DFT results

According to r²SCAN, gadolinium cuprate (Gd2CuO4) (space group I4/mmm, #139) has a percent change of axes for 1 percent of volume (a) of 0.27 and a percent change of axes for 1 percent of volume (c) of 0.47.
According to r²SCAN, La3Re2O10 (space group C2/m) has a percent change of axes for 1 percent of volume (a) of 0.29, a percent change of axes for 1 percent of volume (b) of 0.12 and a percent change of axes for 1 percent of volume (c) of 0.52.